At the r2SCAN+U+rVV10 level, BiMnF6 [P-1, #2] (remark: the magnetic order is undecided) shows a largest atomic moment of 3.29 μB, a magnetisation of 0.41 T and a lead of parallel spins over the best other order of 0.0 meV per magnetic atom.

At the r2SCAN+rVV10 level, YAlAs2 [Pnma, #62] shows a net moment of 0.0 μB per atom.

According to r2SCAN meta-GGA, Heusler Pd2MnAl [Fm-3m, #225] has a bulk modulus of 154 GPa.

According to r2SCAN meta-GGA, Ba3MgMn6Cu2As6Te2 [Imm2, #44] has a density of 5.57 g/cm³, an energy above competing phases of 95 meV/atom and a cohesive energy of 3.65 eV/atom.

At the r2SCAN+DMFT at 600 K with a fixed double counting, paramagnetic level, Co5SiB2 [I4/mcm] (double counting: fixed, bands: r2scan, kelvin: 600) shows a paramagnet's gap by DMFT of 0.0 eV, a paramagnet's largest lasting local moment along one axis by DMFT of 0.33 μB and a largest instantaneous local moment along one axis by DMFT of 1.42 μB.

Measurements on BaMoO4 (I41/a) find a formation enthalpy of -373.8 kcal/mol, or -2.702 eV/atom (298 K). According to r2SCAN meta-GGA, scheelite-type BaMoO4 [I41/a, #88] has an energy of formation of -2.8 eV per atom.

According to r2SCAN meta-GGA, NaAlTe2 [C2] has a bulk modulus of 10 GPa.

According to r2SCAN+rVV10, CaHgGe [Pnma, #62] has a shear modulus of 30 GPa and a Young's modulus of 77 GPa.

According to r2SCAN+U, Cu6Al2CrTiO10 [Cm] (remark: the magnetic order is undecided) has a net moment of 0.1 μB per atom.

At the r2SCAN+D4 level, LiGa3GeBiSb [R3m, #160] shows a shear modulus of 34 GPa and a Young's modulus of 84 GPa.

According to r2SCAN+U+rVV10, Ni2PdSnO5 [Cm, #8] has a net moment of 0.0 μB per atom.

According to r2SCAN meta-GGA, MgGa2GeO6 [R3] has a density of 5.73 g/cm³.

At the r2SCAN+U level, CuCdO2 [C2/c, #15] shows a volume of 11 Å³ per atom.

At the r2SCAN meta-GGA level, Sr2Lu2O5 [Cmc21] shows an energy of formation of -3.4 eV per atom.

According to r2SCAN+rVV10, KBiRe2O6 [Pmn21, #31] has a shear modulus of 76 GPa and a Young's modulus of 196 GPa.

At the r2SCAN meta-GGA level, TiVS2 [P-3m1] shows a bulk modulus of 94 GPa.

At the r2SCAN meta-GGA level, TiVN2 [I41/amd, #141] shows a bulk modulus of 278 GPa.

According to DFT (PBEsol), Ni3Pd4Zn [P4/mmm] has a volume of 13 Å³ per atom.

According to DFT (PBEsol), Co2Pd3CuZn6 [P-3m1, #164] has a computed band gap of 0.0 eV.

According to r2SCAN meta-GGA, Ti4Mn6AlGe [P-3m1, #164] has an energy of formation of -0.2 eV per atom.

At the r2SCAN+rVV10 level, NaBiO2 [Cc] shows an energy of formation of -1.5 eV per atom.

At the r2SCAN+rVV10 level, Mn3ZrS5 [C2/m, #12] shows an energy of formation of -1.3 eV per atom.

At the r2SCAN meta-GGA level, Heusler TiMnCo2 shows a shear modulus of 97 GPa and a Young's modulus of 244 GPa.

At the r2SCAN meta-GGA level, ScMn3Si [P4/nmm, #129] shows a volume of 16 Å³ per atom.